* Ge2N2O in Cmc21, orthorhombic, +1% biaxial strain in the (001) plane, other dimensions held: PBEsol strain-induced change in total energy 1.635 meV/atom, half-trace of the in-plane stress tensor (compression negative) 2.015 GPa
* ilmenite-type MnGeO3 in R-3, +0.8% biaxial strain in the (0001) plane: PET-OMat-S (machine-learned potential) strain-induced change in total energy 1.599 meV/atom, half-trace of the in-plane stress tensor (compression negative) 2.900 GPa
* MoNbW2 in P2/m, monoclinic, +2% biaxial strain in the (001) plane: SevenNet-0 (machine-learned potential) strain-induced change in total energy 9.873 meV/atom, half-trace of the in-plane stress tensor (compression negative) 4.837 GPa
* L11 CuNi, -2.4% biaxial strain in the (0001) plane: MACE-MPA-0 (machine-learned potential) strain-induced change in total energy 16.67 meV/atom, half-trace of the in-plane stress tensor (compression negative) -10.46 GPa
* GeMg2O6Si in Cc, monoclinic, +1.2% biaxial strain in the (010) plane: SevenNet-0 (machine-learned potential) strain-induced change in total energy 1.983 meV/atom, half-trace of the in-plane stress tensor (compression negative) 2.393 GPa
* GeP2Pb in P3m1, trigonal, -1.2% biaxial strain in the (0001) plane: PBE+D3(BJ) strain-induced change in total energy 2.820 meV/atom, half-trace of the in-plane stress tensor (compression negative) -1.405 GPa
* BiZn in Pbca, orthorhombic, +0.8% biaxial strain in the (001) plane: SevenNet-l3i5 (machine-learned potential) strain-induced change in total energy 0.441 meV/atom, half-trace of the in-plane stress tensor (compression negative) 0.297 GPa
* SiVZr in P4/nmm, tetragonal, +4.5% shear strain between [001] and [100]: PET-OMAD-S (machine-learned potential) strain-induced change in total energy 9.020 meV/atom, shear stress τ 4.081 GPa
* O10SbTa3 in Pm, monoclinic, +1.5% uniaxial strain along [010]: PBE strain-induced change in total energy 5.646 meV/atom, tension-positive uniaxial stress 8.910 GPa
* GeN2OSi in Cc, monoclinic, +1% uniaxial strain along [100]: PBE strain-induced change in total energy 0.790 meV/atom, tension-positive uniaxial stress 2.087 GPa
* Ba4Bi3 in I-43d, -1.5% biaxial strain in the (111) plane: r²SCAN strain-induced change in total energy 2.964 meV/atom, half-trace of the in-plane stress tensor (compression negative) -0.664 GPa
* Cd5S2SeTe2 in R3m, rhombohedral, -1.5% uniaxial strain along [0001]: Stillinger-Weber (force field) strain-induced change in total energy 1.642 meV/atom, tension-positive uniaxial stress -1.214 GPa